Calculated properties

According to r2SCAN meta-GGA, Ag2ScF5 (Immm) (at 3 GPa) has a lowest optical phonon at the zone centre (negative if imaginary) of 74.90 cm⁻¹, a mean electronic relative permittivity of 2.899 and a long-wavelength refractive index (mean over directions) of 1.703.